{"compound": "orthorhombic BN4Sc2Y", "space_group": "Pmmm, #47", "method": "DFT (PBEsol)", "formation energy from the elements [eV/atom]": -1.0}
{"compound": "SbGaO2Se", "space_group": "P4mm", "method": "r2SCAN meta-GGA", "formation energy from the elements [eV/atom]": -1.2}
{"compound": "tetragonal Al5CoMn4", "space_group": "P4/mmm, #123", "method": "SCAN", "remark": "doubtful: it includes the strain energy of another functional's geometry", "formation energy from the elements [eV/atom]": -0.4}
{"compound": "monoclinic As2BaMnO8", "space_group": "C2/m, #12", "method": "DFT (PBEsol)", "formation energy from the elements [eV/atom]": -1.8}
{"compound": "monoclinic PbRhS", "space_group": "P2_1/c, #14", "method": "r2SCAN meta-GGA", "formation energy from the elements [eV/atom]": -0.5}
{"compound": "trigonal BGa3In4N8", "space_group": "P3m1, #156", "method": "PET-OMat-S (machine-learned potential)", "formation energy from the elements [eV/atom]": -0.1}
{"compound": "tetragonal AgAl5In", "space_group": "P4/mmm, #123", "method": "PET-MAD-S 1.6 (machine-learned potential)", "formation energy from the elements [eV/atom]": 0.1}
{"compound": "orthorhombic AuGe4", "space_group": "Ccce, #68", "method": "HSE06 hybrid DFT", "formation energy from the elements [eV/atom]": 0.2}
{"compound": "monoclinic BeCd3SeTe3", "space_group": "Cm, #8", "method": "DFT (PBEsol)", "formation energy from the elements [eV/atom]": -0.4}
{"compound": "cubic CaTiO3", "space_group": "Pm-3m", "observed": "CaTiO3 (perovskite, Pnma): formation enthalpy = -1658.5 kJ/mol, or -3.4379 eV/atom (298 K)", "method": "MACE-MPA-0 (machine-learned potential)", "formation energy from the elements [eV/atom]": -3.2}
{"compound": "rhombohedral KLi3S2", "space_group": "R-3m, #166", "method": "HSE06 hybrid DFT", "remark": "doubtful: it includes the strain energy of another functional's geometry", "formation energy from the elements [eV/atom]": -1.3}
{"compound": "cubic Br3HgTl", "space_group": "Pm-3m, #221", "method": "optB88-vdW", "formation energy from the elements [eV/atom]": -0.9}
{"compound": "LiIrSi2O6", "space_group": "R3", "method": "MACE-MPA-0 (machine-learned potential)", "formation energy from the elements [eV/atom]": -2.0}
{"compound": "Sc4Sb3Se", "space_group": "Pmm2", "method": "DFT (PBEsol)", "formation energy from the elements [eV/atom]": -1.1}
{"compound": "orthorhombic MoSe8V2", "space_group": "Cmm2, #35", "method": "r2SCAN meta-GGA", "formation energy from the elements [eV/atom]": -0.3}
{"compound": "tetragonal Al3Co2Mn", "space_group": "P4/mmm, #123", "method": "MS-B86bl", "remark": "doubtful: it includes the strain energy of another functional's geometry", "formation energy from the elements [eV/atom]": -0.5}
{"compound": "tetragonal Mg3TiZr2", "space_group": "P4/mmm, #123", "method": "SevenNet-l3i5 (machine-learned potential)", "remark": "doubtful: it relaxed to a cell whose proportions differ from the given one's by over 8%", "formation energy from the elements [eV/atom]": 0.1}
{"compound": "orthorhombic Cu5NiSn2", "space_group": "Pmm2, #25", "method": "TPSS", "remark": "doubtful: it includes the strain energy of another functional's geometry", "formation energy from the elements [eV/atom]": -0.1}
{"compound": "trigonal CdPb3Se8Zn4", "space_group": "P3m1, #156", "method": "PET-OMAD-S (machine-learned potential)", "formation energy from the elements [eV/atom]": -0.5}
{"compound": "Rb3CoH6", "space_group": "Fm-3m", "method": "DFT (PBEsol)", "formation energy from the elements [eV/atom]": -0.2}
{"compound": "monoclinic IrLi5O4", "space_group": "C2/m, #12", "method": "r2SCAN meta-GGA", "formation energy from the elements [eV/atom]": -1.8}
{"compound": "MoIr7", "space_group": "P-6m2", "method": "AM05", "remark": "doubtful: it includes the strain energy of another functional's geometry", "formation energy from the elements [eV/atom]": -0.1}
{"compound": "cubic AgO6Ra2Re", "space_group": "Fm-3m, #225", "method": "r2SCAN meta-GGA", "formation energy from the elements [eV/atom]": -2.1}
{"compound": "LiSeAsTe", "space_group": "Cm", "method": "r2SCAN meta-GGA", "formation energy from the elements [eV/atom]": -0.5}